DFT results

| compound | symmetry | functional | remark | result |
|---|---|---|---|---|
| HfS3(001)/NiWO4(120) stack | - | r2SCAN+rVV10 | - | work of separation (WoS) 0.351 J m-2; shortest nearest-neighbour distance across the interface 2.74 angstrom; interface dipole potential -0.770 eV |
| RbLuS2(0001)/MoSe2(0001) stack | - | r2SCAN+rVV10 | - | work of separation (WoS) 0.318 J m-2; shortest nearest-neighbour distance across the interface 3.45 angstrom; interface dipole potential -3.05 eV |
| Fd-3m Ge(111) on Pnma BaCu2Se2(101), fit 2 | - | r2SCAN+rVV10 | - | work of separation (WoS) 1.38 J m-2; shortest nearest-neighbour distance across the interface 2.35 angstrom; interface dipole potential 0.476 eV |
| TiRe(111)/Cr2AlC(0001) stack | - | r2SCAN+rVV10 | - | work of separation (WoS) 5.07 J m-2; shortest nearest-neighbour distance across the interface 2.36 angstrom; work function of TiRe minus that of Cr2AlC -0.298 eV |
| MgGeO3(110)/Bi2TeO6(111) stack | - | r2SCAN+rVV10 | - | work of separation (WoS) 1.14 J m-2; shortest nearest-neighbour distance across the interface 2.03 angstrom; interface dipole potential 0.567 eV |
| RuSb2(110)/ZrSe3(001) heterojunction | - | r2SCAN+rVV10 with HSE06 band edges | - | valence band discontinuity ΔEv (positive if higher in RuSb2) -0.0331 eV; conduction band discontinuity ΔEc (positive if higher in RuSb2) -0.458 eV |
| Pm-3m TbMg(111) on Fm-3m HfO2(111) | - | r2SCAN+rVV10 | - | shortest nearest-neighbour distance across the interface 2.02 angstrom; interface dipole potential 0.140 eV |
| rhombohedral PdPt2Sc4 | R-3m, rhombohedral | DFT (r2SCAN) | - | net spin moment 0.00 Bohr magnetons per atom |
| NbAs2(20-1) on a SmSF(001) substrate | - | r2SCAN+rVV10 with HSE06 band edges | this method failed a lab check: a barrier's change between two metals on one substrate; 4f levels left out | n-SBH 0.0129 eV; p-SBH 2.03 eV |
| HgF2(110)/monoclinic Al2O3(100) heterojunction | - | r2SCAN+rVV10 with HSE06 band edges | - | valence band discontinuity ΔEv (positive if higher in HgF2) -0.916 eV; conduction band discontinuity ΔEc (positive if higher in HgF2) -5.07 eV |
| Ti3Al(10-10) on a Li3TaO4(001) substrate | - | r2SCAN+rVV10 with HSE06 band edges | this method failed a lab check: a barrier's change between two metals on one substrate | n-SBH 1.43 eV; p-SBH 4.72 eV |
| W(110) on Ti-ended CaTiO3(010) (orthorhombic perovskite structure) | - | r2SCAN+rVV10 | this method failed a lab check: a work of adhesion's change between two substrates | interfacial cleavage energy 2.85 J m-2; min(W_sep, 2γ_metal) 2.85 J m-2; contact angle (CA) 106 deg |
| bilayer with InOBr on top of TiNBr | - | r2SCAN+rVV10 with HSE06 band edges | - | conduction band discontinuity ΔEc (positive if higher in InOBr) 1.03 eV |
| P42/mnm SnO2(100) on I41/amd TaBO4(110) | - | r2SCAN+rVV10 with HSE06 band edges | - | valence band discontinuity ΔEv (positive if higher in SnO2) -0.436 eV; conduction band discontinuity ΔEc (positive if higher in SnO2) -2.88 eV |
| HfH2(101)/AgAlTe2(101) stack, lattice match 2 | - | r2SCAN+rVV10 | - | shortest nearest-neighbour distance across the interface 2.38 angstrom; interface dipole potential -0.361 eV |
| Tl2PtCl6(111)/hexagonal MoTe2(0001) stack | - | r2SCAN+rVV10 | - | work of separation (WoS) 0.320 J m-2; shortest nearest-neighbour distance across the interface 3.73 angstrom; interface dipole potential 0.500 eV |